Relaxed structures from a DFT study of these cases:
- tricarbonyl(trimethylenemethane)ruthenium adsorbed on a full inhibitor layer of 1,2-ethanedithiol (bound by ethanedithiol → C2H5S2* + ½ H2; 3.2 per nm²) on bare Ru(0001)
- the reaction Ru(tmm)(CO)3 → Ru(tmm)(CO)2* + CO* (Ru(tmm)(CO)3 = tricarbonyl(trimethylenemethane)ruthenium) at a full inhibitor layer of 1,2-ethanedithiol (bound by ethanedithiol → C2H5S2* + ½ H2; 3.2 per nm²) on bare Ru(0001)
- the reaction Ru(tmm)(CO)3 → C7H5O3Ru* + H* (by C-H scission; Ru(tmm)(CO)3 = tricarbonyl(trimethylenemethane)ruthenium) at a full inhibitor layer of 1,2-ethanedithiol (bound by ethanedithiol → C2H5S2* + ½ H2; 3.2 per nm²) on bare Ru(0001)
- the reaction [C2H5S2]* + Ru(tmm)(CO)3 → [C2H5S2]Ru(tmm)(CO)2* + CO (Ru(tmm)(CO)3 = tricarbonyl(trimethylenemethane)ruthenium) at a full inhibitor layer of 1,2-ethanedithiol (bound by ethanedithiol → C2H5S2* + ½ H2; 3.2 per nm²) on bare Ru(0001)
- tricarbonyl(trimethylenemethane)ruthenium adsorbed on a full inhibitor layer of 1,2-ethanedithiol (bound by ethanedithiol → C2H5S2* + ½ H2; 3.2 per nm²), less one molecule per cell, on bare Ru(0001)
- the reaction Ru(tmm)(CO)3 → Ru(tmm)(CO)2* + CO* (Ru(tmm)(CO)3 = tricarbonyl(trimethylenemethane)ruthenium) at a full inhibitor layer of 1,2-ethanedithiol (bound by ethanedithiol → C2H5S2* + ½ H2; 3.2 per nm²), less one molecule per cell, on bare Ru(0001)

They can include metastable forms and reference structures, such as a clean host or a free molecule. Learned potentials proposed many of the starting structures, and made any amorphous part.

A slab (C17H31O3Ru101S10), relaxed in r2SCAN+rVV10 with the first 50 atoms held:
162
Lattice="13.485 0 0 -6.7425 11.6784 0 0 0 27.5" pbc="T T F"
Ru 0 1.557 6
Ru 2.697 1.557 6
Ru 5.394 1.557 6
Ru 8.091 1.557 6
Ru 10.788 1.557 6
Ru -1.349 3.893 6
Ru 1.348 3.893 6
Ru 4.045 3.893 6
Ru 6.742 3.893 6
Ru 9.439 3.893 6
Ru -2.697 6.229 6
Ru 0 6.229 6
Ru 2.697 6.229 6
Ru 5.394 6.229 6
Ru 8.091 6.229 6
Ru -4.046 8.564 6
Ru -1.349 8.564 6
Ru 1.348 8.564 6
Ru 4.045 8.564 6
Ru 6.742 8.564 6
Ru -5.394 10.9 6
Ru -2.697 10.9 6
Ru 0 10.9 6
Ru 2.697 10.9 6
Ru 5.394 10.9 6
Ru 1.348 0.779 8.126
Ru 4.045 0.779 8.126
Ru 6.742 0.779 8.126
Ru 9.439 0.779 8.126
Ru 12.136 0.779 8.126
Ru 0 3.114 8.126
Ru 2.697 3.114 8.126
Ru 5.394 3.114 8.126
Ru 8.091 3.114 8.126
Ru 10.788 3.114 8.126
Ru -1.349 5.45 8.126
Ru 1.348 5.45 8.126
Ru 4.045 5.45 8.126
Ru 6.742 5.45 8.126
Ru 9.439 5.45 8.126
Ru -2.697 7.786 8.126
Ru 0 7.786 8.126
Ru 2.697 7.786 8.126
Ru 5.394 7.786 8.126
Ru 8.091 7.786 8.126
Ru -4.046 10.121 8.126
Ru -1.349 10.121 8.126
Ru 1.348 10.121 8.126
Ru 4.045 10.121 8.126
Ru 6.742 10.121 8.126
Ru 10.786 1.548 10.232
Ru 2.686 1.558 10.236
Ru 5.394 1.557 10.236
Ru 8.095 1.558 10.245
Ru -1.354 3.892 10.249
Ru 1.34 3.9 10.244
Ru 9.427 3.89 10.245
Ru -2.703 6.237 10.245
Ru 0.003 6.222 10.244
Ru 2.699 6.22 10.227
Ru -1.352 8.555 10.226
Ru 1.349 8.562 10.24
Ru 4.044 8.559 10.248
Ru 6.747 8.563 10.234
Ru -2.694 10.903 10.243
Ru 2.692 10.91 10.248
Ru 0 1.556 10.252
Ru 4.056 3.887 10.257
Ru 6.742 3.886 10.257
Ru 5.396 6.223 10.253
Ru 8.081 6.23 10.256
Ru -4.047 8.554 10.254
Ru -5.397 10.901 10.259
Ru 0.001 10.905 10.251
Ru 5.403 10.902 10.261
Ru 1.355 0.749 12.341
Ru 4.078 0.798 12.302
Ru 6.751 0.784 12.328
Ru 9.439 0.81 12.333
Ru 12.147 0.772 12.325
Ru 0.012 3.136 12.321
Ru 2.676 3.121 12.327
Ru 5.408 3.122 12.308
Ru 8.088 3.125 12.279
Ru 10.779 3.118 12.295
Ru -1.352 5.446 12.328
Ru 4.056 5.434 12.318
Ru 1.357 5.47 12.316
Ru 9.447 5.45 12.325
Ru -2.683 7.81 12.32
Ru -0.005 7.786 12.298
Ru 2.696 7.79 12.294
Ru 5.415 7.789 12.298
Ru 8.097 7.776 12.32
Ru -4.027 10.132 12.313
Ru -1.336 10.128 12.291
Ru 1.36 10.138 12.322
Ru 4.029 10.125 12.325
Ru 6.725 10.134 12.32
Ru 6.746 5.417 12.373
S 2.717 6.17 14.048
S 5.384 1.359 14.143
S 10.82 1.482 14.083
S -1.313 8.483 14.072
S 6.744 8.483 14.056
S 1.246 3.185 14.24
S -2.735 5.451 14.227
S 2.646 10.113 14.226
S -4.497 11.358 14.225
S 6.944 5.174 14.718
H 6.124 4.14 15.03
H -5.43 10.787 15.043
H 1.078 2.155 15.137
H 10.708 4.389 15.082
H 2.619 9.051 15.093
H 0.23 5.112 15.241
H 8.345 0.323 15.263
H 4.957 6.431 15.252
H -3.787 7.324 15.267
H -1.654 10.915 15.261
C 4.753 0.247 15.509
C 1.085 4.507 15.548
C -2.91 6.743 15.563
C 2.472 11.409 15.555
C 3.258 0.331 15.672
C 10.441 0.591 15.691
C 2.33 5.337 15.683
C 5.946 6.38 15.712
C -1.702 7.629 15.698
H 2.945 1.367 15.818
C 6.565 7.753 15.76
H 11.333 0.011 15.932
H 3.204 4.737 15.946
H -0.802 7.082 15.986
H 7.557 7.757 16.22
H 5.912 8.436 16.309
H 5.235 0.586 16.432
H 10.283 1.367 16.445
H 2.195 6.132 16.421
H -1.888 8.426 16.424
H 0.856 3.974 16.474
H -3.115 6.183 16.481
H 2.263 10.855 16.475
H -3.818 11.407 16.523
H 5.879 5.957 16.72
O 6.843 10.827 17.181
O -1.764 3.507 17.289
C 0.09 0.125 17.78
C -1.054 2.8 17.842
O 2.796 2.815 18.191
C 1.76 2.384 18.42
Ru 0.056 1.664 18.913
H 11.013 1.557 20.24
H 4.991 11.545 20.199
C 11.9 0.935 20.255
H -6.106 11.208 20.72
C 0.751 0.605 20.762
C -0.194 2.825 20.817
H -1.05 3.489 20.815
C -0.416 1.417 20.922
H 1.696 0.97 21.146
H 0.73 3.238 21.202

A slab (C17H31O3Ru101S10), relaxed in r2SCAN+rVV10 with the first 50 atoms held:
162
Lattice="13.485 0 0 -6.7425 11.6784 0 0 0 27.5" pbc="T T F"
Ru 0 1.557 6
Ru 2.697 1.557 6
Ru 5.394 1.557 6
Ru 8.091 1.557 6
Ru 10.788 1.557 6
Ru -1.349 3.893 6
Ru 1.348 3.893 6
Ru 4.045 3.893 6
Ru 6.742 3.893 6
Ru 9.439 3.893 6
Ru -2.697 6.229 6
Ru 0 6.229 6
Ru 2.697 6.229 6
Ru 5.394 6.229 6
Ru 8.091 6.229 6
Ru -4.046 8.564 6
Ru -1.349 8.564 6
Ru 1.348 8.564 6
Ru 4.045 8.564 6
Ru 6.742 8.564 6
Ru -5.394 10.9 6
Ru -2.697 10.9 6
Ru 0 10.9 6
Ru 2.697 10.9 6
Ru 5.394 10.9 6
Ru 1.348 0.779 8.126
Ru 4.045 0.779 8.126
Ru 6.742 0.779 8.126
Ru 9.439 0.779 8.126
Ru 12.136 0.779 8.126
Ru 0 3.114 8.126
Ru 2.697 3.114 8.126
Ru 5.394 3.114 8.126
Ru 8.091 3.114 8.126
Ru 10.788 3.114 8.126
Ru -1.349 5.45 8.126
Ru 1.348 5.45 8.126
Ru 4.045 5.45 8.126
Ru 6.742 5.45 8.126
Ru 9.439 5.45 8.126
Ru -2.697 7.786 8.126
Ru 0 7.786 8.126
Ru 2.697 7.786 8.126
Ru 5.394 7.786 8.126
Ru 8.091 7.786 8.126
Ru -4.046 10.121 8.126
Ru -1.349 10.121 8.126
Ru 1.348 10.121 8.126
Ru 4.045 10.121 8.126
Ru 6.742 10.121 8.126
Ru 10.787 1.546 10.233
Ru 2.686 1.557 10.236
Ru 5.394 1.556 10.237
Ru 8.095 1.557 10.245
Ru -1.353 3.891 10.249
Ru 1.34 3.9 10.244
Ru 9.427 3.89 10.245
Ru -2.703 6.236 10.246
Ru 0.003 6.221 10.244
Ru 2.699 6.218 10.227
Ru -1.352 8.555 10.226
Ru 1.35 8.562 10.24
Ru 4.044 8.559 10.247
Ru 6.747 8.562 10.234
Ru -2.694 10.903 10.243
Ru 2.692 10.91 10.249
Ru 0.002 1.556 10.251
Ru 4.056 3.887 10.255
Ru 6.742 3.885 10.257
Ru 5.396 6.222 10.253
Ru 8.082 6.23 10.256
Ru -4.046 8.552 10.254
Ru -5.397 10.9 10.259
Ru 0.001 10.905 10.251
Ru 5.403 10.902 10.26
Ru 1.356 0.748 12.342
Ru 4.079 0.798 12.303
Ru 6.75 0.784 12.329
Ru 9.44 0.81 12.336
Ru 12.146 0.773 12.325
Ru 0.012 3.135 12.322
Ru 2.676 3.121 12.327
Ru 5.408 3.123 12.305
Ru 8.087 3.125 12.279
Ru 10.78 3.118 12.292
Ru -1.351 5.445 12.329
Ru 4.055 5.434 12.317
Ru 9.447 5.449 12.326
Ru 1.357 5.47 12.317
Ru -2.683 7.809 12.321
Ru -0.005 7.786 12.297
Ru 2.696 7.789 12.291
Ru 5.414 7.788 12.298
Ru 8.097 7.776 12.32
Ru -4.027 10.132 12.312
Ru -1.335 10.127 12.29
Ru 1.359 10.137 12.323
Ru 4.029 10.124 12.324
Ru 6.725 10.134 12.32
Ru 6.745 5.417 12.373
S 10.824 1.474 14.089
S 2.72 6.166 14.05
S -1.311 8.476 14.075
S 6.744 8.481 14.056
S 5.383 1.35 14.151
S 1.252 3.173 14.238
S -2.732 5.44 14.226
S 2.649 10.099 14.223
S -4.5 11.35 14.225
S 6.942 5.168 14.718
H 6.119 4.138 15.031
H -5.432 10.777 15.043
H 1.09 2.141 15.132
H 10.713 4.376 15.08
H 2.627 9.032 15.083
H -1.654 10.894 15.247
H 8.38 0.312 15.294
H 0.252 5.1 15.257
H 4.961 6.433 15.256
H -3.77 7.315 15.28
C 4.756 0.224 15.506
C 1.107 4.489 15.552
C -2.895 6.728 15.568
C 2.505 11.385 15.565
C 3.262 0.307 15.674
C 10.488 0.548 15.686
C 2.357 5.311 15.68
C 5.95 6.378 15.714
C -1.68 7.606 15.697
H 2.95 1.342 15.834
C 6.575 7.748 15.76
H 3.233 4.702 15.916
H 4.638 11.626 15.878
H -0.78 7.05 15.965
H 7.571 7.747 16.211
H 5.931 8.433 16.316
H 5.242 0.553 16.43
H 2.24 6.094 16.434
H -1.851 8.395 16.434
H 10.369 1.303 16.467
H 0.884 3.952 16.478
H -3.096 6.165 16.485
H 2.304 10.824 16.484
H -3.811 11.373 16.519
H 5.883 5.955 16.722
O 6.857 10.83 17.219
O -1.735 3.506 17.3
C 0.111 0.131 17.812
C -1.019 2.807 17.857
O 2.838 2.805 18.173
C 1.802 2.381 18.412
Ru 0.098 1.68 18.931
C 11.953 0.988 20.305
H 11.073 1.618 20.291
H 5.032 11.598 20.266
C 0.807 0.641 20.784
C -0.114 2.871 20.819
H -0.962 3.545 20.818
H -6.062 11.245 20.758
C -0.349 1.467 20.95
H 1.761 1 21.15
H 0.82 3.28 21.184

A slab (C10H25Ru100S10), relaxed in r2SCAN+rVV10 with the first 50 atoms held:
145
Lattice="13.485 0 0 -6.7425 11.6784 0 0 0 25" pbc="T T F"
Ru 0 1.557 6
Ru 2.697 1.557 6
Ru 5.394 1.557 6
Ru 8.091 1.557 6
Ru 10.788 1.557 6
Ru -1.349 3.893 6
Ru 1.348 3.893 6
Ru 4.045 3.893 6
Ru 6.742 3.893 6
Ru 9.439 3.893 6
Ru -2.697 6.229 6
Ru 0 6.229 6
Ru 2.697 6.229 6
Ru 5.394 6.229 6
Ru 8.091 6.229 6
Ru -4.046 8.564 6
Ru -1.349 8.564 6
Ru 1.348 8.564 6
Ru 4.045 8.564 6
Ru 6.742 8.564 6
Ru -5.394 10.9 6
Ru -2.697 10.9 6
Ru 0 10.9 6
Ru 2.697 10.9 6
Ru 5.394 10.9 6
Ru 1.348 0.779 8.126
Ru 4.045 0.779 8.126
Ru 6.742 0.779 8.126
Ru 9.439 0.779 8.126
Ru 12.136 0.779 8.126
Ru 0 3.114 8.126
Ru 2.697 3.114 8.126
Ru 5.394 3.114 8.126
Ru 8.091 3.114 8.126
Ru 10.788 3.114 8.126
Ru -1.349 5.45 8.126
Ru 1.348 5.45 8.126
Ru 4.045 5.45 8.126
Ru 6.742 5.45 8.126
Ru 9.439 5.45 8.126
Ru -2.697 7.786 8.126
Ru 0 7.786 8.126
Ru 2.697 7.786 8.126
Ru 5.394 7.786 8.126
Ru 8.091 7.786 8.126
Ru -4.046 10.121 8.126
Ru -1.349 10.121 8.126
Ru 1.348 10.121 8.126
Ru 4.045 10.121 8.126
Ru 6.742 10.121 8.126
Ru 2.693 1.546 10.239
Ru 5.394 1.549 10.24
Ru 8.09 1.56 10.23
Ru 10.783 1.571 10.25
Ru -1.352 3.891 10.238
Ru 1.342 3.896 10.226
Ru 9.437 3.897 10.243
Ru -2.71 6.227 10.243
Ru 0.005 6.224 10.242
Ru 5.384 6.218 10.247
Ru 8.11 6.229 10.248
Ru 4.038 8.537 10.242
Ru -1.352 8.555 10.226
Ru 1.358 8.559 10.25
Ru 6.742 8.554 10.236
Ru 2.692 10.906 10.232
Ru 5.4 10.888 10.247
Ru 0.007 1.556 10.255
Ru 4.062 3.913 10.259
Ru 6.741 3.884 10.251
Ru 2.706 6.204 10.263
Ru -4.05 8.572 10.255
Ru -5.39 10.903 10.28
Ru -2.696 10.899 10.256
Ru 0.01 10.903 10.267
Ru 2.713 3.105 12.245
Ru 4.075 0.788 12.308
Ru 6.743 0.793 12.328
Ru 9.433 0.791 12.323
Ru 12.14 0.762 12.289
Ru -0.01 3.099 12.327
Ru 5.408 3.106 12.287
Ru 8.14 3.12 12.28
Ru 10.744 3.138 12.282
Ru -1.356 5.411 12.329
Ru 1.366 5.415 12.322
Ru 6.795 5.411 12.335
Ru 9.423 5.421 12.288
Ru -2.718 7.761 12.311
Ru -0.021 7.756 12.295
Ru 2.686 7.788 12.337
Ru 5.394 7.798 12.315
Ru 8.106 7.769 12.33
Ru -1.339 10.106 12.289
Ru 1.348 10.101 12.344
Ru 6.74 10.123 12.306
Ru 4.045 10.165 12.295
Ru 1.342 0.795 12.378
Ru -4.026 10.165 12.366
Ru 4.011 5.408 12.665
S 10.692 0.029 14.095
S -1.358 8.336 14.086
S 6.731 8.42 14.077
S 5.402 1.213 14.185
S 0.567 2.016 14.238
S 2.085 8.944 14.236
S 5.645 5.275 14.27
S 2.376 5.343 14.415
H 3.207 3.025 14.49
S -1.573 4.88 14.599
S -4.189 10.354 14.74
H -0.421 1.523 15.041
H 5.657 4.163 15.064
H -0.341 5.109 15.13
H -3.328 6.38 15.127
H 1.164 8.394 15.079
C 2.623 3.662 15.184
H -3.567 9.248 15.21
H -1.217 10.713 15.252
H 4.201 9.101 15.359
C -1.695 11.655 15.528
H 3.061 0.798 15.621
C 1.395 2.923 15.646
C -2.367 6.188 15.618
H 4.58 6.948 15.611
C 3.217 9.507 15.599
C 5.556 6.471 15.701
C -1.545 7.448 15.722
C 6.686 7.465 15.689
C 3.27 11.006 15.684
H 7.66 6.982 15.785
C -3.187 11.515 15.764
H 2.286 11.459 15.822
H 3.282 3.846 16.039
H 0.634 3.579 16.074
H -0.538 7.244 16.099
H 5.52 0.372 16.432
H 1.649 2.163 16.39
H -2.026 8.163 16.399
H 6.563 8.203 16.486
H 2.831 9.052 16.517
H 3.946 11.335 16.477
H -2.541 5.755 16.608
H 5.581 5.85 16.602
H -3.383 11.184 16.789

A slab (C17H31O3Ru101S10), relaxed in r2SCAN+rVV10 with the first 50 atoms held:
162
Lattice="13.485 0 0 -6.7425 11.6784 0 0 0 27.5" pbc="T T F"
Ru 0 1.557 6
Ru 2.697 1.557 6
Ru 5.394 1.557 6
Ru 8.091 1.557 6
Ru 10.788 1.557 6
Ru -1.349 3.893 6
Ru 1.348 3.893 6
Ru 4.045 3.893 6
Ru 6.742 3.893 6
Ru 9.439 3.893 6
Ru -2.697 6.229 6
Ru 0 6.229 6
Ru 2.697 6.229 6
Ru 5.394 6.229 6
Ru 8.091 6.229 6
Ru -4.046 8.564 6
Ru -1.349 8.564 6
Ru 1.348 8.564 6
Ru 4.045 8.564 6
Ru 6.742 8.564 6
Ru -5.394 10.9 6
Ru -2.697 10.9 6
Ru 0 10.9 6
Ru 2.697 10.9 6
Ru 5.394 10.9 6
Ru 1.348 0.779 8.126
Ru 4.045 0.779 8.126
Ru 6.742 0.779 8.126
Ru 9.439 0.779 8.126
Ru 12.136 0.779 8.126
Ru 0 3.114 8.126
Ru 2.697 3.114 8.126
Ru 5.394 3.114 8.126
Ru 8.091 3.114 8.126
Ru 10.788 3.114 8.126
Ru -1.349 5.45 8.126
Ru 1.348 5.45 8.126
Ru 4.045 5.45 8.126
Ru 6.742 5.45 8.126
Ru 9.439 5.45 8.126
Ru -2.697 7.786 8.126
Ru 0 7.786 8.126
Ru 2.697 7.786 8.126
Ru 5.394 7.786 8.126
Ru 8.091 7.786 8.126
Ru -4.046 10.121 8.126
Ru -1.349 10.121 8.126
Ru 1.348 10.121 8.126
Ru 4.045 10.121 8.126
Ru 6.742 10.121 8.126
Ru 2.681 1.565 10.225
Ru 5.404 1.554 10.247
Ru 8.086 1.566 10.248
Ru -1.34 3.885 10.244
Ru 1.351 3.897 10.237
Ru 9.438 3.875 10.24
Ru 0.006 6.217 10.244
Ru 5.381 6.214 10.25
Ru 8.096 6.217 10.249
Ru 4.041 8.537 10.243
Ru -4.047 8.551 10.247
Ru -1.352 8.553 10.226
Ru 1.358 8.559 10.242
Ru 6.747 8.55 10.227
Ru -5.393 10.902 10.25
Ru -2.695 10.893 10.233
Ru 2.687 10.919 10.233
Ru 5.404 10.904 10.233
Ru 0.006 1.562 10.251
Ru 10.779 1.559 10.259
Ru 4.042 3.915 10.256
Ru 6.738 3.875 10.252
Ru -2.701 6.227 10.25
Ru 2.702 6.218 10.268
Ru 0.008 10.922 10.264
Ru 4.052 10.135 12.233
Ru 12.126 0.747 12.306
Ru 1.366 0.772 12.325
Ru 4.046 0.793 12.281
Ru 2.69 3.105 12.263
Ru 5.371 3.126 12.289
Ru 10.795 3.112 12.27
Ru -1.347 5.423 12.326
Ru 1.357 5.432 12.323
Ru 6.767 5.41 12.332
Ru 9.443 5.419 12.346
Ru -2.695 7.798 12.318
Ru -0.014 7.772 12.289
Ru 5.4 7.802 12.298
Ru 8.106 7.757 12.307
Ru -4.039 10.123 12.309
Ru -1.335 10.125 12.279
Ru 1.354 10.099 12.312
Ru 6.722 10.106 12.289
Ru 9.472 0.767 12.447
Ru 0.008 3.089 12.375
Ru 8.101 3.142 12.372
Ru 2.693 7.82 12.358
Ru 6.701 0.785 12.472
Ru 4.03 5.402 12.682
C 8.111 1.647 13.761
S 6.76 8.464 14.039
S -1.33 8.405 14.079
S 5.153 1.24 14.224
S -2.707 5.337 14.233
S -4.642 11.294 14.216
S 10.928 0.54 14.278
S 5.643 5.377 14.317
S 2.075 9.16 14.255
S 2.375 5.65 14.362
S 0.092 2.613 14.674
H 2.726 3.273 14.844
H 4.857 9.919 14.828
O 8.059 1.596 14.997
H 10.714 4.235 15.044
H -5.645 10.756 14.968
H 5.692 4.294 15.148
H 1.106 8.65 15.069
H -1.885 10.679 15.113
H -1.147 2.728 15.201
C 4.225 10.668 15.309
C 2.286 4.119 15.393
H 4.419 7.027 15.529
C -2.158 11.671 15.476
H -3.576 7.146 15.555
C 2.862 10.119 15.642
C 3.104 0.114 15.707
C -2.668 6.551 15.658
C 5.423 6.632 15.691
H -0.515 6.833 15.717
C -1.44 7.41 15.653
C 6.452 7.732 15.722
C 0.847 3.857 15.798
H 0.258 4.777 15.765
H 2.155 10.915 15.889
H 2.802 1.133 15.967
H 7.418 7.389 16.081
H 4.715 10.992 16.234
H 2.909 4.304 16.274
H 5.118 0.196 16.407
H 6.097 8.552 16.352
H -1.478 8.131 16.476
H 2.927 9.41 16.473
H -3.967 11.109 16.494
C 8.418 4.298 16.648
H -2.728 5.938 16.559
H 5.453 6.047 16.615
O 8.278 5.447 16.72
H 0.776 3.421 16.797
H 5.62 2.016 16.871
Ru 8.433 2.467 16.936
C 10.287 2.225 17.106
H 0.351 11.655 17.298
O 11.4 2.155 17.419
C 6.266 2.544 17.558
H 5.931 3.528 17.867
C 7.681 0.595 17.968
C 7.146 1.834 18.427
H 8.41 0.083 18.584
C 8.118 2.684 19.07
H 7.808 3.673 19.387
H 8.883 2.221 19.684

A slab (C17H31O3Ru101S10), relaxed in r2SCAN+rVV10 with the first 50 atoms held:
162
Lattice="13.485 0 0 -6.7425 11.6784 0 0 0 27.5" pbc="T T F"
Ru 0 1.557 6
Ru 2.697 1.557 6
Ru 5.394 1.557 6
Ru 8.091 1.557 6
Ru 10.788 1.557 6
Ru -1.349 3.893 6
Ru 1.348 3.893 6
Ru 4.045 3.893 6
Ru 6.742 3.893 6
Ru 9.439 3.893 6
Ru -2.697 6.229 6
Ru 0 6.229 6
Ru 2.697 6.229 6
Ru 5.394 6.229 6
Ru 8.091 6.229 6
Ru -4.046 8.564 6
Ru -1.349 8.564 6
Ru 1.348 8.564 6
Ru 4.045 8.564 6
Ru 6.742 8.564 6
Ru -5.394 10.9 6
Ru -2.697 10.9 6
Ru 0 10.9 6
Ru 2.697 10.9 6
Ru 5.394 10.9 6
Ru 1.348 0.779 8.126
Ru 4.045 0.779 8.126
Ru 6.742 0.779 8.126
Ru 9.439 0.779 8.126
Ru 12.136 0.779 8.126
Ru 0 3.114 8.126
Ru 2.697 3.114 8.126
Ru 5.394 3.114 8.126
Ru 8.091 3.114 8.126
Ru 10.788 3.114 8.126
Ru -1.349 5.45 8.126
Ru 1.348 5.45 8.126
Ru 4.045 5.45 8.126
Ru 6.742 5.45 8.126
Ru 9.439 5.45 8.126
Ru -2.697 7.786 8.126
Ru 0 7.786 8.126
Ru 2.697 7.786 8.126
Ru 5.394 7.786 8.126
Ru 8.091 7.786 8.126
Ru -4.046 10.121 8.126
Ru -1.349 10.121 8.126
Ru 1.348 10.121 8.126
Ru 4.045 10.121 8.126
Ru 6.742 10.121 8.126
Ru 2.682 1.562 10.234
Ru 1.341 3.898 10.239
Ru 4.055 3.892 10.248
Ru 6.739 3.895 10.229
Ru 9.439 3.888 10.228
Ru 0.003 6.22 10.244
Ru 5.386 6.227 10.24
Ru 8.086 6.226 10.247
Ru 4.043 8.546 10.228
Ru -4.045 8.554 10.245
Ru -1.353 8.553 10.227
Ru 1.355 8.564 10.244
Ru 6.748 8.555 10.23
Ru -2.695 10.898 10.24
Ru 2.693 10.91 10.225
Ru 5.399 10.897 10.242
Ru 0.011 1.567 10.268
Ru 5.402 1.557 10.254
Ru 8.096 1.563 10.255
Ru 10.775 1.571 10.252
Ru -1.34 3.885 10.253
Ru -2.701 6.23 10.251
Ru 2.696 6.216 10.251
Ru -5.392 10.902 10.257
Ru 0.019 10.912 10.272
Ru 1.373 0.765 12.341
Ru 4.069 0.792 12.297
Ru 12.16 0.791 12.302
Ru 2.698 3.113 12.259
Ru 5.404 3.117 12.303
Ru 8.113 3.103 12.339
Ru 10.789 3.113 12.272
Ru -1.351 5.423 12.332
Ru 1.371 5.441 12.327
Ru 4.013 5.44 12.338
Ru 6.743 5.418 12.334
Ru 9.442 5.454 12.331
Ru -2.695 7.796 12.32
Ru -0.015 7.776 12.292
Ru 2.691 7.799 12.326
Ru 5.4 7.778 12.303
Ru 8.089 7.77 12.305
Ru -4.036 10.124 12.314
Ru -1.332 10.12 12.283
Ru 1.345 10.117 12.346
Ru 6.736 10.108 12.296
Ru 4.052 10.154 12.269
Ru 6.723 0.765 12.364
Ru 0.013 3.097 12.388
Ru 9.473 0.807 12.529
C 8.745 2.146 13.919
S -1.334 8.394 14.089
S 6.747 8.394 14.079
S 4.14 11.537 14.092
S 5.293 1.2 14.209
S -2.738 5.33 14.232
S 2.109 8.954 14.237
S -4.597 11.305 14.227
S 2.654 5.444 14.285
H 2.798 2.978 14.555
S 6.459 4.901 14.592
S 0.035 2.645 14.689
H 10.628 4.228 15.039
H -5.58 10.759 15.001
O 8.797 2.162 15.138
H 1.203 8.349 15.055
C 2.522 3.835 15.196
H 7.673 4.699 15.167
H -1.8 10.689 15.209
H -1.101 3.124 15.253
H 4.906 6.454 15.437
H 4.204 8.87 15.388
C 4.655 0.022 15.503
H -0.496 6.752 15.65
H -3.547 7.135 15.615
C -1.406 7.358 15.642
C 3.281 9.406 15.612
C 3.168 0.147 15.702
C 5.941 6.254 15.725
C -2.649 6.519 15.673
C 6.767 7.516 15.718
C 3.518 10.889 15.711
C 1.131 3.679 15.778
H 2.871 1.17 15.946
H 0.658 4.654 15.91
H 2.622 11.464 15.938
H 3.28 3.874 15.985
H 7.812 7.325 15.963
H 5.155 0.29 16.438
H 6.363 8.223 16.45
H 5.971 2.346 16.453
H -1.394 8.054 16.485
H 2.828 9.01 16.526
H 4.29 11.117 16.451
H -3.906 11.159 16.503
H -2.684 5.892 16.564
H 7.33 0.234 16.739
H 1.149 3.159 16.739
H 5.957 5.812 16.726
Ru 8.648 2.687 17.279
C 6.405 2.682 17.389
C 8.728 4.536 17.495
C 10.468 2.331 17.63
C 7.724 0.652 17.66
H 5.986 3.583 17.821
O 8.641 5.641 17.836
O 11.56 2.123 17.942
C 7.072 1.768 18.255
H 1.569 11.672 18.288
C 7.87 2.42 19.27
H 7.482 3.321 19.731
H 8.487 1.803 19.913
